According to r2SCAN+D3(BJ)-ATM, Pt5Ag3 (Amm2) has an average DOS within approximately ±0.2 eV of the Fermi level of 0.756 states/eV per atom.
According to PBEsol, Mg2HfPb (P4/mmm) (+4.5% shear strain between [100] and [001]) has an average DOS within approximately ±0.2 eV of the Fermi level of 0.462 states/eV per atom, a mean Fermi velocity ⟨vF⟩ of 5.853 10⁵ m/s, an E(ε) − E(0) of 6.704 meV/atom and a shearing stress of 2.211 GPa.
According to LDA, Ti3NbNi2 (P4/mmm) has an average DOS within approximately ±0.2 eV of the Fermi level of 1.261 states/eV per atom.
At the r2SCAN level, ScCo3B2 (P6/mmm) (+2.25% shear strain between [11-20] and [0001]) shows an average DOS within approximately ±0.2 eV of the Fermi level of 0.505 states/eV per atom, an E(ε) − E(0) of 2.589 meV/atom and a shearing stress of 3.663 GPa.
According to SCAN, Nb3In (Pm-3n) (-1% biaxial strain in the (001) plane) has an average DOS within approximately ±0.2 eV of the Fermi level of 1.407 states/eV per atom.
At the PBEsol level, Ti2Rh2GaAl (P-6m2) shows an average DOS within approximately ±0.2 eV of the Fermi level of 0.639 states/eV per atom, a Voigt–Reuss–Hill shear modulus of 57.80 GPa, an aggregate Young's modulus Y (VRH) of 156.5 GPa, an elastic stiffness constant C11 of 306.6 GPa, an elastic stiffness constant C12 of 156.9 GPa and an elastic stiffness constant C13 of 94.74 GPa.
According to HSE06, ZrZnPbAl (Pmmm) (-2.4% biaxial strain in the (001) plane) has an average DOS within approximately ±0.2 eV of the Fermi level of 0.333 states/eV per atom and a mean Fermi velocity ⟨vF⟩ of 7.255 10⁵ m/s.
According to PBEsol, ordered Sn2.5Si0.5Pb2 (Cm) has an average DOS within approximately ±0.2 eV of the Fermi level of 0.162 states/eV per atom.
According to HSE06, HfRhIn5 (P4/mmm) has an average DOS within approximately ±0.2 eV of the Fermi level of 0.305 states/eV per atom.
According to r2SCAN+SOC, PtCu3 (Pm-3m) (-3% uniaxial strain along [110]) has an average DOS within approximately ±0.2 eV of the Fermi level of 0.450 states/eV per atom.
According to vdW-DF-cx, titanium disulphide (P63/mmc) has an average DOS within approximately ±0.2 eV of the Fermi level of 0.386 states/eV per atom.
At the r2SCAN level, Ni7Ge (P-6m2) (+3.6% biaxial strain in the (0001) plane, other dimensions held) shows an average DOS within approximately ±0.2 eV of the Fermi level of 1.230 states/eV per atom, a spin polarization near the Fermi level of -67.42 % and a largest single-site spin moment (m_max) of 0.815 Bohr magnetons.
At the HISS level, Ca4Ni4Cd (C2/m) shows an average DOS within approximately ±0.2 eV of the Fermi level of 0.344 states/eV per atom.
According to rev-vdW-DF2, NiGeS3 (P-31m) (remark: doubtful) has an average DOS within approximately ±0.2 eV of the Fermi level of 0.670 states/eV per atom.
According to HISS, Fe5CoPd2Ni2 (P4/mmm) (+1% biaxial strain in the (001) plane) has an average DOS within approximately ±0.2 eV of the Fermi level of 0.325 states/eV per atom, a spin polarization near the Fermi level of -42.20 % and a largest single-site spin moment (m_max) of 3.482 Bohr magnetons.
According to PBEsol, Cu4In2Sn (R-3m) (at 12 GPa) has an average DOS within approximately ±0.2 eV of the Fermi level of 0.326 states/eV per atom.
According to r2SCAN, niobium(IV) oxide (Fmm2) has an average DOS within approximately ±0.2 eV of the Fermi level of 0.467 states/eV per atom and a mean Fermi velocity ⟨vF⟩ of 2.866 10⁵ m/s.
According to MS-B86bl, Zr6CAs (R-3) has an average DOS within approximately ±0.2 eV of the Fermi level of 0.624 states/eV per atom.
At the HSE06 level, PbHg4S5 (I4/mmm) (at 2 GPa) shows an average DOS within approximately ±0.2 eV of the Fermi level of 0.144 states/eV per atom.
At the PBEsol level, Ba2Cu2AsSbF2 (P4mm) (+2.4% biaxial strain in the (001) plane, other dimensions held) shows an average DOS within approximately ±0.2 eV of the Fermi level of 0.356 states/eV per atom and a ⟨σ∥⟩ (tension positive) of 3.081 GPa.
According to r2SCAN, Ca2LaPt2PdGa3 (Amm2) (at 6 GPa) has an average DOS within approximately ±0.2 eV of the Fermi level of 0.507 states/eV per atom.
According to HSE03, BaAg2GeSi (I4mm) has an average DOS within approximately ±0.2 eV of the Fermi level of 0.330 states/eV per atom.
According to PBEsol, scandium monoarsenide (P63/mmc) (on the lattice of ScSb) has an average DOS within approximately ±0.2 eV of the Fermi level of 0.191 states/eV per atom, a mean Fermi velocity ⟨vF⟩ of 4.098 10⁵ m/s, a Voigt–Reuss–Hill shear modulus of 35.67 GPa, an aggregate Young's modulus Y (VRH) of 80.21 GPa, an elastic stiffness constant C11 of 78.63 GPa and an elastic stiffness constant C12 of 13.98 GPa.
According to LDA, Mn2Ga2Si (P-3m1) has an average DOS within approximately ±0.2 eV of the Fermi level of 0.746 states/eV per atom, a spin polarization near the Fermi level of 6.73 %, a largest single-site spin moment (m_max) of 1.419 Bohr magnetons, an E_MAE (easy axis > 0) of 0.100 meV/atom, a magnetocrystalline anisotropy constant K (K > 0 for an easy axis) of 1.202 MJ/m³ and an orbital part of the moment on the most strongly magnetic element of 0.029 Bohr magnetons.